Compound  System  Method  Remark  Result
α-cristobalite SiO2(101) surface with a single-silanol density of 4.9 nm⁻²  reaction OH* + MeSO3H → O3SMe* + H2O (surface group's replacement), cell cross-section 1.63 nm² parallel to the surface  RPBE//r2SCAN+rVV10  not checked against measurements  binding energy before reaction (negative if bound) -0.48 eV; net reaction energy including product desorption, from separated reactants to separated products 0.00 eV; reaction energy ΔE, separated reactants → separated products, at the most favorable site found 0.02 eV; energy of the adsorbed products relative to the separated reactants, before desorption -0.16 eV; desorption energy E_des (gaseous product) 0.17 eV
Si(111), with one H on each top Si atom  etch step (*Si)2SiCl2 + Cl2(g) → (*Si)SiCl3 + *SiCl (Cl2 breaking the Si-Si back bond; once the site has reacted with 1 HCl), 1.15 nm² cell  rev-vdW-DF2//r2SCAN+rVV10  not checked against measurements  initial-state adsorption energy E_ads (negative values indicate binding) -0.26 eV; reaction energy from the separated reactants to the product, at the best site found -1.87 eV